Calculated properties

1. Al1 La5 Mg4 (P4/mmm), Mg_{Al}^{0} center, calculated in a cell of 40 atoms: OFR2 density of states within about 0.4 eV of the Fermi level 1.009 states/eV per atom
2. Bi1 Ga4 P1 Sb2 (P-42m): DFT-PBEsol bulk modulus 54 GPa
3. V2MoRu3 (P4/mmm), (110) surface, 8.2 Å film: DFT-HSE06 work function 4.7 eV
4. Be2Ru (P63/mmc), (10-10) surface, 3.7 Å film: HSE03 density of states within about 0.2 eV of the Fermi level 0.442 states/eV per atom
5. AuZn (P213), neutral H interstitial, 32-atom cell, Zn-rich: vdW-DF3-opt1 (remark: doubtful: it includes the strain energy of another functional's geometry) formation energy 0.8 eV
6. K1 Li1 Nb2 O6 (R3): DFT-PBEsol mean electron effective mass 0.98 electron masses
7. Co2 Lu4 Mg3 (P2/m): optB88-vdW density of states within about 0.4 eV of the Fermi level 0.853 states/eV per atom
8. Fe6 Ir1 Rh1 Ti8 (I4/mmm): DFT-PBEsol density of states within about 0.4 eV of the Fermi level 0.764 states/eV per atom, spin polarisation near the Fermi level 17.79 %, shear modulus (Hill average) 79.50 GPa, Young's modulus (Hill average) 211.8 GPa, highest zone-centre vibration of the computed cell 368.2 cm⁻¹, largest spin moment on one atom 0.372 μB